Calculated properties

When antipolar orthorhombic (Pbca) Hf0.5Zr0.5O2 with Co on 6.25% of the cation sites and compensating vacancies on 3.12% of the O sites (stress-free, one quasi-random Hf15Zr15Co2O62 cell) is calculated with HSE06 on r2SCAN+rVV10 geometries (remark: not checked against measurements), the HOMO energy relative to the polar Pca2_1 phase, anion-aligned is -0.42 eV and the conduction band edge relative to that of the polar Pca21 phase, with levels aligned at the anions is -0.18 eV. We ran HSE06 on r2SCAN+rVV10 geometries on O-deficient Ge-doped monoclinic ZrO2 (P21/c), 6.25% of cations replaced by Ge and 3.12% of O sites vacant without charge compensation (zero external stress, random alloy modelled by one Zr30Ge2O62 SQS) (remark: not checked against measurements) and found that its HOMO energy relative to the polar Pca2_1 phase, anion-aligned is 0.24 eV and its conduction band edge relative to that of the polar Pca21 phase, with levels aligned at the anions is -0.14 eV. We ran HSE06 on r2SCAN+rVV10 geometries on dual cation-doped m-ZrO2 (P21/c) with Ga on 6.25% and Sc on 6.25% of cation sites and charge-compensating vacancies on 3.12% of O sites (zero external stress, random alloy modelled by one Zr28Ga2Sc2O62 SQS) (remark: not checked against measurements; the polar phase is strongly distorted) and found that its HOMO energy relative to the polar Pca2_1 phase, anion-aligned is 0.07 eV and its conduction band edge relative to that of the polar Pca21 phase, with levels aligned at the anions is -0.16 eV. When lanthanum–gadolinium co-doped tetragonal ZrO2 (P42/nmc), on 3.12% and 3.12% of cation sites respectively, with 1.56% of O sites vacant as compensation (zero external stress, random alloy modelled by one Zr30LaGdO63 SQS) is calculated with HSE06 on r2SCAN+rVV10 geometries (remark: not checked against measurements; 4f levels left out), the HOMO energy relative to the polar Pca2_1 phase, anion-aligned is -0.10 eV and the conduction band edge relative to that of the polar Pca21 phase, with levels aligned at the anions is 0.66 eV. We ran HSE06 on r2SCAN+rVV10 geometries on vacancy-compensated Y-doped Hf0.5Zr0.5O2 (monoclinic, P21/c) with 6.25% Y on cation sites and 1.56% vacancies on O sites (zero external stress, random alloy modelled by one Hf15Zr15Y2O63 SQS) (remark: not checked against measurements) and found that its HOMO energy relative to the polar Pca2_1 phase, anion-aligned is 0.06 eV and its conduction band edge relative to that of the polar Pca21 phase, with levels aligned at the anions is 0.40 eV. When orthorhombic antipolar HfO2 (space group No. 61, Pbca) containing gadolinium on 6.25% and niobium on 6.25% of its cation sites (zero external stress, random alloy modelled by one Hf28Gd2Nb2O64 SQS) is calculated with HSE06 on r2SCAN+rVV10 geometries (remark: not checked against measurements; 4f levels left out), the HOMO energy relative to the polar Pca2_1 phase, anion-aligned is -0.11 eV and the conduction band edge relative to that of the polar Pca21 phase, with levels aligned at the anions is -0.07 eV. We ran HSE06 on r2SCAN+rVV10 geometries on monoclinic (P21/c) Hf0.5Zr0.5O2 with Gd on 12.5% of the cation sites, Si on 6.25% of the cation sites and compensating vacancies on 3.12% of the O sites (stress-free, one quasi-random Hf13Zr13Gd4Si2O62 cell) (remark: not checked against measurements; a more distorted form of the stress-free polar phase is lower; 4f levels left out) and found that its HOMO energy relative to the polar Pca2_1 phase, anion-aligned is 0.10 eV and its conduction band edge relative to that of the polar Pca21 phase, with levels aligned at the anions is -0.19 eV. When tin-doped tetragonal-phase HfO2 (P42/nmc), doping level 12.5% of cation sites (zero external stress, random alloy modelled by one Hf28Sn4O64 SQS) is calculated with HSE06 on r2SCAN+rVV10 geometries (remark: not checked against measurements; the tetragonal cell is distorted, and is tetragonal only on average), the HOMO energy relative to the polar Pca2_1 phase, anion-aligned is 0.00 eV and the conduction band edge relative to that of the polar Pca21 phase, with levels aligned at the anions is 0.04 eV. We ran HSE06 on r2SCAN+rVV10 geometries on antipolar orthorhombic (Pbca) Hf0.5Zr0.5O2 with Si on 6.25% of the cation sites (stress-free, one quasi-random Hf15Zr15Si2O64 cell) (remark: not checked against measurements) and found that its HOMO energy relative to the polar Pca2_1 phase, anion-aligned is 0.11 eV and its conduction band edge relative to that of the polar Pca21 phase, with levels aligned at the anions is -0.24 eV. When antipolar Pbca-HfO2 with 12.5% of the host cations replaced by ytterbium and 3.12% of the oxygen sites left vacant to compensate (zero external stress, random alloy modelled by one Hf28Yb4O62 SQS) is calculated with HSE06 on r2SCAN+rVV10 geometries (remark: not checked against measurements; 4f levels left out), the HOMO energy relative to the polar Pca2_1 phase, anion-aligned is -0.09 eV and the conduction band edge relative to that of the polar Pca21 phase, with levels aligned at the anions is -0.06 eV. We ran HSE06 on r2SCAN+rVV10 geometries on the nonpolar orthorhombic Pbcn polymorph of HfO2 at cation fractions of 3.12% La and 3.12% Nb (zero external stress, random alloy modelled by one Hf30LaNbO64 SQS) (remark: not checked against measurements) and found that its HOMO energy relative to the polar Pca2_1 phase, anion-aligned is -0.30 eV and its conduction band edge relative to that of the polar Pca21 phase, with levels aligned at the anions is 0.23 eV. We ran HSE06 on r2SCAN+rVV10 geometries on tetragonal HfO2 in P42/nmc with W at 6.25% of the cation sites and cation vacancies at 3.12% of the cation sites for charge neutrality (zero external stress, random alloy modelled by one Hf29W2O64 SQS) (remark: not checked against measurements; the tetragonal cell is distorted, and is tetragonal only on average) and found that its HOMO energy relative to the polar Pca2_1 phase, anion-aligned is -0.08 eV and its conduction band edge relative to that of the polar Pca21 phase, with levels aligned at the anions is 0.36 eV.